First-principles data

monoclinic palladium selenide Pd3Se4 (C2/m) by r2SCAN -> N(E) within ~0.4 eV of EF 0.483 states/eV per atom, polycrystalline shear modulus in the Voigt-Reuss-Hill approximation 23.99 GPa, Young's modulus E in the Hill approximation 65.46 GPa, VRH Poisson's ratio 0.364, polycrystalline P-wave velocity 3.834 km s⁻¹, S-wave velocity of the polycrystalline material 1.772 km s⁻¹
CsLiHgSe2 (C2/m) by r2SCAN -> lattice constant a 6.401 Å, b-axis lattice constant 14.95 Å, c lattice constant 6.440 Å